First-principles data

crystal, space group, case, theory, remark, "E_em for electron capture at q = +2 (vertical, if radiative) [eV]", "E_opt (vertical), electron photoionization to the conduction band from charge +1 [eV]", vertical photoluminescence energy for hole capture at charge +1 [eV], "vertical optical ionization energy, hole to the valence band, initial charge state +2 [eV]"
InGaZnO4 (indium gallium zinc oxide), #10, "P incorporated on the O sublattice (P_{O}), no cation disorder, O site with first shell of 2 Ga + 2 Zn at mean distance 2.03 Å, net spin moment 1 μB in charge state +2 and 0 μB in charge state +1", HSE06, one charge is never the lowest (negative U); such energies were too low in their lab check, 0.72, 2.68, 0.34, 2.30